Computed values

CoAl<sub>6</sub>Ge<sub>2</sub> (P-6, No. 174), -4.5% uniaxial strain along [11-20] by MACE-MPA-0 (machine-learned potential) => volume 16.5 A^3/atom
GaSnBi (I4mm, No. 107) by PET-OMAD-S (machine-learned potential) => G<sub>VRH</sub> 7.20 GPa, Young's modulus E in the Hill approximation 20.69 GPa, C<sub>11</sub> 68.37 GPa, C<sub>12</sub> 52.99 GPa, C<sub>13</sub> 49.56 GPa, C<sub>33</sub> 54.78 GPa
Ge<sub>2</sub>N<sub>2</sub>O (Cmc2<sub>1</sub>, No. 36), +1% uniaxial strain along [010] by GGA-PBEsol => m<sub>e</sub>* 0.32 m₀
monoclinic Ge2Sn2TeSSe2 (Cm) by r2SCAN+rVV10 => theoretical E<sub>g</sub>^dir 0.681 eV
CaBiPO<sub>6</sub> (P312, No. 149) by r²SCAN (remark: doubtful) => orientationally averaged effective hole mass (harmonic average) 4.069 m₀
BaFeGeO<sub>6</sub> (P312, No. 149), on the lattice of BaRuGeO6 by GGA-PBEsol => N(E) within ~0.2 eV of E<sub>F</sub> 0.587 states/eV per atom, spin polarization ratio near the Fermi energy 62.67 %, highest spin magnetic moment among all atomic sites 1.777 μB
Ca<sub>2</sub>Al<sub>2</sub>O<sub>5</sub> (Immm, No. 71) by HSE => formation energy per atom -2.83 eV per atom [lab value: Ca2Al2O5 (phase not stated): formation enthalpy = -707 kcal/mol (298 K)]
orthorhombic Cs2TiI3Cl3 (Fmm2) by GGA-PBEsol => theoretical E<sub>gap</sub> 0.67 eV